ZnNi6O8 (Cmmm) by r2SCAN+U => net magnetic moment μ 0.00 Bohr magnetons per atom
Tl3B2Cl9 (P-1) by r2SCAN+rVV10 => net magnetic moment μ 0.00 Bohr magnetons per atom
spinel Co₂GeO₄ by HSE06 => net magnetic moment μ 0.86 Bohr magnetons per atom
PbSnF4 (P4/mmm) by r2SCAN => net magnetic moment μ 0.00 Bohr magnetons per atom
orthorhombic TiTcSi₂ (Pmc2₁, #26) by r2SCAN => net magnetic moment μ 0.00 Bohr magnetons per atom
CuNbS2 (P63mc) by PBE => net magnetic moment μ 0.00 Bohr magnetons per atom
tetragonal Li₃YBi₂ (I-42d, #122) by r2SCAN => net magnetic moment μ 0.00 Bohr magnetons per atom
NpOsPt (R3m) by PBE => net magnetic moment μ 1.18 Bohr magnetons per atom
orthorhombic Tl₂WSe₄ (Pnma, #62) by r2SCAN+rVV10 => net magnetic moment μ 0.00 Bohr magnetons per atom
Cu2TiO3 (P21/m) by HSE06 => net magnetic moment μ 0.00 Bohr magnetons per atom
orthorhombic Ba₄CoTaO₈ (Cmmm, #65) by r2SCAN+U => net magnetic moment μ 0.00 Bohr magnetons per atom
tetragonal Mn₂NiPt (P4/mmm, #123) by r2SCAN => net magnetic moment μ 0.00 Bohr magnetons per atom
TlBaO2Br (P4mm) by r2SCANh => net magnetic moment μ 0.00 Bohr magnetons per atom
orthorhombic NaLi₂NbO₄ (Pmn2₁, #31) by HSE06 => net magnetic moment μ 0.00 Bohr magnetons per atom
Sr3NCl3 (Pm-3m) by r2SCAN+rVV10 => net magnetic moment μ 0.00 Bohr magnetons per atom
trigonal CaMn₂Sb₂ (P-3m1, #164) by r2SCAN+rVV10 => net magnetic moment μ 0.00 Bohr magnetons per atom